BeCN$_{2}$ in Cm was studied in r2SCAN+rVV10 shifted to the HSE06 gap, where its refractive index at long wavelengths equals 2.00, its electronic permittivity equals 3.99, its refractive index at 589 nm equals 2.05, its birefringence at long wavelengths equals 0.501, its birefringence at 589 nm equals 0.546 and its Abbe number equals 26.
Within r2SCAN+rVV10 shifted to the HSE06 gap, C in Immm is found to have a refractive index at long wavelengths of 2.52, an electronic permittivity of 6.37, a refractive index at 589 nm of 3.05, a birefringence at long wavelengths of 0.184, a birefringence at 589 nm of 0.779 and an onset of direct absorption at 1 per μm of 1.68 eV. Measurements on C (4-coordinated C) find a refractive index of 2.42 (at 589 nm). Measurements on C (diamond, Fd-3m) find an electronic permittivity of 5.7 (square of refractive index). Measurements on C (graphite, P63/mmc) find a size of the birefringence of 0.5 (single crystal).
Within r2SCAN+U shifted to the HSE06 gap, Fe$_{3}$O$_{4}$F$_{2}$ in C2/m is found to have a refractive index at long wavelengths of 2.72, an electronic permittivity of 7.38, a refractive index at 589 nm of 2.52, a birefringence at long wavelengths of 0.938, a birefringence at 589 nm of 0.682 and an onset of direct absorption at 1 per μm of 1.54 eV.
Within r2SCAN shifted to the HSE06 gap, CdPaPuO6 in P42nm is found to have a refractive index at long wavelengths of 2.13, an electronic permittivity of 4.53, a refractive index at 589 nm of 2.19, a birefringence at long wavelengths of 0.081, a birefringence at 589 nm of 0.082 and a Abbe number of 22.
Within r2SCAN shifted to the HSE06 gap + SOC, RbPbAuS$_{2}$ in Cmme is found to have a refractive index at long wavelengths of 2.59, an electronic permittivity of 6.69, a refractive index at 589 nm of 2.94, a birefringence at long wavelengths of 0.042, a birefringence at 589 nm of 0.096 and an onset of direct absorption at 1 per μm of 1.62 eV.
Within r2SCAN+rVV10 shifted to the HSE06 gap, C$_{16}$H$_{15}$N$_{3}$ in P$\bar{1}$ is found to have a refractive index at long wavelengths of 1.87, an electronic permittivity of 3.51, a refractive index at 589 nm of 1.96, a birefringence at long wavelengths of 0.470, a birefringence at 589 nm of 0.581 and a Abbe number of 11.
Within r2SCAN+U shifted to the HSE06 gap, ZnMnF$_{6}$ in P$\bar{3}$1c is found to have a refractive index at long wavelengths of 1.70, an electronic permittivity of 2.88, a refractive index at 589 nm of 1.73, a birefringence at long wavelengths of 0.021, a birefringence at 589 nm of 0.024 and a Abbe number of 27.
Within r2SCAN shifted to the HSE06 gap + SOC, RaPo in Fm-3m is found to have a refractive index at long wavelengths of 2.56, an electronic permittivity of 6.56, a refractive index at 589 nm of 2.93, an onset of direct absorption at 1 per μm of 1.56 eV, a computed onset above band gap of 0.07 eV and an onset of direct absorption at 10 per μm of 2.12 eV.